SiO2(101) (α-cristobalite) with 4.9 F nm⁻², ligand transfer F* + Si(CH3)4 → CH3* + SiF(CH3)3, which hands CH3 to a top Si atom (originally bonded to 3 O and 1 F), 1.63 nm² supercell by r2SCAN+rVV10 => Bader charge of the reacting F atom at the transition state -0.88 e, Bader charge of the reacting C atom at the transition state -0.89 e
TiN(111), with a full layer of O in the places of the next N, after adsorbing 12.9 Cl per nm², 0.93 nm² cell by r2SCAN+rVV10 (remark: a rebuilt layer, which a real surface needn't reach) => number of broken back bonds in the cell 21
bare Pt(111), reaction HfCl4 → HfCl3* + Cl* (dissociative adsorption), 1.07 nm² cell by r2SCAN+rVV10 (remark: not checked against measurements; its electronic state is in doubt) => adsorption energy before reaction (negative if bound) -2.00 eV, reaction energy (from the separated reactants to the product) -1.99 eV
wurtzite AlN with Be on 12.5% of the cation sites and compensating vacancies on 4.17% of the N sites, stress-free, one quasi-random Al42Be6N46 cell by HSE06 hybrid DFT => longitudinal sound speed along c at open circuit 10.89 km/s
germanium, Mo at a substitutional site (Mo_{Ge}), uncharged, 2 unpaired e⁻ by DFT (PBEsol) (remark: from a small supercell, whose images affect the defect strongly) => distance from Mo to Ge (the 4 nearest Ge) 2.47 Å
(111) surface of iridium with 25% of its fcc hollows occupied by oxygen in a 2×2 superstructure, C atom (bonded to H, C and N, and to O of the surface) of intact adsorbed pyrrole, at a coverage of 0.98/nm² by PBEsol ΔSCF on r2SCAN+rVV10 geometries (remark: not checked against measurements; a bond of the surface opens) => core-level C 1s binding-energy shift (relative to C bonded to H, N and C in gaseous pyrrole, after adding the adsorbate-free surface's work function) 1.32 eV
an O vacancy holding one H in amorphous In-Ga-Zn oxide (In:Ga:Zn = 1:1:2), mean over sites, Fermi level at the conduction band minimum, against ½O2 and ½H2 by r2SCAN meta-GGA (remark: a learned potential made the glass; not checked against measurements; some of its traps are shallow in r2SCAN, and may ionise in a larger cell) => formation energy (charge -1) 4.64 eV
MgCl2 (10-14) surface, reaction Mg* + Cl* + Hacac(g) → Mg(acac)* + HCl(g) at a top Mg atom (originally bonded to 5 Cl), 1.56 nm² supercell by RPBE//r2SCAN+rVV10 (remark: not checked against measurements) => reaction energy of the ligand's uptake 0.37 eV